Within SevenNet-0 (machine-learned potential), La2YLuO6 (P3m1) (P3m1 order with 10% unlike pairs) is found to have an energy relative to the P3m1 ordering with 20% unlike pairs of -6.978 meV atom⁻¹.
Within DFT-PBE, Zn4S2SeTe (P3m1) (P3m1 order with 10% unlike pairs) is found to have an energy relative to the P3m1 ordering with 20% unlike pairs of 0.188 meV atom⁻¹.
Mg2CdZnTe4 (P3m1) (P3m1 order with 10% unlike pairs) was studied in SevenNet-0 (machine-learned potential), where its energy relative to the P3m1 ordering with 20% unlike pairs equals 0.394 meV atom⁻¹.
In4PAs2Sb (P3m1) (P3m1 order with 40% unlike pairs) was studied in AM05 (remark: doubtful: it includes the strain energy of another functional's geometry), where its energy relative to the P3m1 ordering with 20% unlike pairs equals -0.170 meV atom⁻¹.
Within r²SCAN+D3(BJ), SnSSe (P3m1) (P3m1 order with 10% unlike pairs) (remark: doubtful: it includes the strain energy of another functional's geometry) is found to have an energy relative to the P3m1 ordering with 20% unlike pairs of -0.058 meV atom⁻¹.
Within DFT-PBEsol, SnGe5Si2 (P3m1) (P3m1 order with 30% unlike pairs) is found to have an energy relative to the P3m1 ordering with 20% unlike pairs of 0.746 meV atom⁻¹.
Within PBEsol+D3(BJ), InGaAl2Sb4 (P3m1) (P3m1 order with 10% unlike pairs) (remark: doubtful: it includes the strain energy of another functional's geometry) is found to have an energy relative to the P3m1 ordering with 20% unlike pairs of -1.395 meV atom⁻¹.
Within DFT (LDA), W2SeTe3 (P-6m2) (P3m1 order with 15% unlike pairs) (remark: doubtful: it includes the strain energy of another functional's geometry) is found to have an energy relative to the P3m1 ordering with 20% unlike pairs of 2.374 meV atom⁻¹.
Within DFT (LDA), Si2SbAsTe5 (P3m1) (P3m1 order with 30% unlike pairs) (remark: doubtful: it includes the strain energy of another functional's geometry) is found to have an energy relative to the P3m1 ordering with 20% unlike pairs of -7.114 meV atom⁻¹.
Within PET-OMat-S (machine-learned potential), Ge2SbInTe5 (P3m1) (P3m1 order with 40% unlike pairs) (remark: doubtful: it includes the strain energy of another functional's geometry) is found to have an energy relative to the P3m1 ordering with 20% unlike pairs of -2.154 meV atom⁻¹.
Within PBE+D3(BJ), Cd2HgZn3Te6 (P3m1) (P3m1 order with 10% unlike pairs) (remark: doubtful: it includes the strain energy of another functional's geometry) is found to have an energy relative to the P3m1 ordering with 20% unlike pairs of -0.288 meV atom⁻¹.
Cd4SSeTe2 (P3m1) (P3m1 order with 40% unlike pairs) was studied in LAK (remark: doubtful: it includes the strain energy of another functional's geometry), where its energy relative to the P3m1 ordering with 20% unlike pairs equals 2.862 meV atom⁻¹.
Within PET-OMAD-S (machine-learned potential), In2GaAlN4 (P3m1) (P3m1 order with 10% unlike pairs) is found to have an energy relative to the P3m1 ordering with 20% unlike pairs of -4.924 meV atom⁻¹.
Within rSCAN, InGaSc2N4 (P3m1) (P3m1 order with 40% unlike pairs) (remark: doubtful: it includes the strain energy of another functional's geometry) is found to have an energy relative to the P3m1 ordering with 20% unlike pairs of 3.181 meV atom⁻¹.
Cd2HgZnS4 (P3m1) (P3m1 order with 40% unlike pairs) was studied in revPBE (remark: doubtful: it includes the strain energy of another functional's geometry), where its energy relative to the P3m1 ordering with 20% unlike pairs equals 0.957 meV atom⁻¹.
Within DFT (LDA), MgCdZn2O4 (P3m1) (P3m1 order with 30% unlike pairs) is found to have an energy relative to the P3m1 ordering with 20% unlike pairs of -4.293 meV atom⁻¹.